Computed values

crystal  method  density of states within about 0.4 eV of the Fermi level [states/eV per atom]
NiAs-type TiSe  rev-vdW-DF2  0.717